Simulation summary

1. NbW3Se7Te [P3m1], -3% uniaxial strain along [1-100]: r2SCAN+D3(BJ) average lateral strain 0.690 %
2. Ga7AlTe2Se6 [P3m1], -1% uniaxial strain along [1-100]: r2SCAN+D3(BJ) average lateral strain 0.247 %
3. MnPt7 [I4/mmm], +1% uniaxial strain along [110]: DFT-PBEsol average lateral strain -0.341 %
4. MgZn2O3 [P3m1], -1.2% uniaxial strain along [11-20]: DFT (r2SCAN) average lateral strain 0.429 %
5. Mo4GaGeC2 [P-6m2], -3% uniaxial strain along [0001]: DFT (r2SCAN) average lateral strain 1.260 %
6. Y5C [R-3m], +1.2% uniaxial strain along [1-100]: DFT (r2SCAN) average lateral strain -0.282 %
7. PtSSe [P3m1], +0.5% uniaxial strain along [11-20]: r2SCAN+D3(BJ) average lateral strain -0.262 %
8. SrCd5Bi4 [P-3m1], -0.5% uniaxial strain along [11-20]: DFT (r2SCAN) average lateral strain 0.190 %
9. K2NiF4-type Ba2SnO4, +1% uniaxial strain along [110]: hybrid DFT (HSE06) average lateral strain -0.216 %
10. LiAgCrO4 [I-4], +1.2% uniaxial strain along [001]: hybrid DFT (HSE06) average lateral strain -0.541 %
11. Al5InP2As4 [P3m1], -1% uniaxial strain along [1-100]: hybrid DFT (HSE06) average lateral strain 0.240 %
12. IrAgCu2Al4 [P3m1], -0.8% uniaxial strain along [0001]: DFT (r2SCAN) average lateral strain 0.156 %
13. AgAlS2 [P3m1], +0.5% uniaxial strain along [11-20]: hybrid DFT (HSE06) average lateral strain -0.125 %
14. ZrNbO4 [R-3m], -1% uniaxial strain along [0001]: DFT (r2SCAN) average lateral strain 0.411 %
15. Nb2MoS2Se4 [P3m1], -1.2% uniaxial strain along [11-20]: rev-vdW-DF2 average lateral strain 0.263 %
16. MgHg4S5 [P3m1], -3% uniaxial strain along [1-100]: DFT (r2SCAN) average lateral strain 1.101 %
17. U4Te3O4 [I4/mmm], +4.5% uniaxial strain along [001]: DFT-PBEsol average lateral strain -1.122 %
18. Sr2Pd3ZnGe4 [P-4m2], +0.5% uniaxial strain along [001]: DFT (r2SCAN) average lateral strain -0.192 %
19. Cu2Al3 [P-3m1], +0.8% uniaxial strain along [1-100]: DFT (r2SCAN) average lateral strain -0.228 %
20. Cd3Zn5Se4Te4 [R3m], -0.75% uniaxial strain along [0001]: DFT (r2SCAN) average lateral strain 0.209 %
21. 1T-HfTe2 [P-3m1], -0.8% uniaxial strain along [11-20]: r2SCAN+D3(BJ) average lateral strain 0.156 %
22. Pt2Al3 [P-3m1], +1.2% uniaxial strain along [0001]: DFT (r2SCAN) average lateral strain -0.313 %
23. LaCdIn2Al4 [P4/mmm], +1.5% uniaxial strain along [110]: DFT (r2SCAN) average lateral strain -0.527 %
24. Ga2Al2PAs3 [P3m1], +1% uniaxial strain along [0001]: hybrid DFT (HSE06) average lateral strain -0.171 %
25. KNaSrCaI6 [R3], -2% uniaxial strain along [11-20]: DFT-PBEsol average lateral strain 0.774 %
26. Mg3BN3 [P4/mmm], +0.5% uniaxial strain along [001]: hybrid DFT (HSE06) average lateral strain -0.083 %
27. Ti3TaAl2N2 [P-3m1], -1% uniaxial strain along [11-20]: DFT (r2SCAN) average lateral strain 0.232 %
28. red lead (Pb3O4), -2.4% uniaxial strain along [110]: DFT (r2SCAN) average lateral strain 0.512 %
29. HfTiP [P-62m], -1% uniaxial strain along [11-20]: DFT (r2SCAN) average lateral strain 0.268 %
30. ZrSnS4 [P-4m2], -1% uniaxial strain along [001]: hybrid DFT (HSE06) average lateral strain 0.296 %
31. Ti4GeC2P [P-6m2], -1% uniaxial strain along [11-20]: DFT (r2SCAN) average lateral strain 0.223 %
32. U2RuGa8 [P4/mmm], +0.8% uniaxial strain along [001]: DFT-PBEsol (remark: not the ground state) average lateral strain -0.262 %